First-principles data

Pd3Zn (Pmmn); r2SCAN; plasma frequency 3.91 eV; rms Fermi velocity 3.38 ×10⁵ m/s; resistivity times mean free path 13.3 ×10⁻¹⁶ Ω m²; lowest plasma frequency 2.94 eV; highest plasma frequency 4.53 eV; resistivity times mean free path along best axis 9.83 ×10⁻¹⁶ Ω m²